orthorhombic Hf<sub>3</sub>Co<sub>2</sub>Si<sub>2</sub>Ge in Cmc2<sub>1</sub>, #36 by SOGGA → E<sub>form</sub> -0.89 eV atom⁻¹
tetragonal cesium copper fluoride CsCuF<sub>3</sub> in P4/mbm, #127 by r²SCAN → E<sub>form</sub> -2.34 eV atom⁻¹
monoclinic Sr<sub>6</sub>AsP<sub>2</sub>At<sub>3</sub> in C2/m, #12 by HSE → E<sub>form</sub> -1.64 eV atom⁻¹
tetragonal titanium selenide Ti<sub>3</sub>Se in I-4, #82 by TM (remark: doubtful: it includes the strain energy of another functional's geometry) → E<sub>form</sub> -0.71 eV atom⁻¹